DFT results

Zr3NiGa3 (C2/m) by a search for other structures (r2SCAN, from learned potentials' guesses) => height above the crystal of the lowest other structure that a search finds 20 meV per atom
Sc5Zr3N8 (R-3m) by a search for other structures (r2SCAN, from learned potentials' guesses) => height above the crystal of the lowest other structure that a search finds -5 meV per atom
MgAgHg (I4mm, no. 107) by a search for other structures (r2SCAN, from learned potentials' guesses) => height above the crystal of the lowest other structure that a search finds 10 meV per atom
Ta5Au (Cmmm, no. 65) by a search for other structures (r2SCAN, from learned potentials' guesses) => height above the crystal of the lowest other structure that a search finds -30 meV per atom